{"formula": "CdAuPdPt", "sg": "P2/m, monoclinic", "case": "under biaxial strain of -1.5% in the (001) plane", "xc": "DFT (PBEsol)", "lattice constant a [Å]": 4.769, "b lattice parameter [Å]": 2.845, "unit cell dimension c [Å]": 4.947, "volumetric mass density [g/cc]": 15.93, "mean nearest-neighbor separation [Å]": 2.776, "shortest bond length from Au to its first coordination sphere [Å]": 2.776}
{"formula": "Na₂O", "sg": "Pn3̄m, cubic", "xc": "DFT (r2SCAN)", "calculated band-gap energy [eV]": 1.03}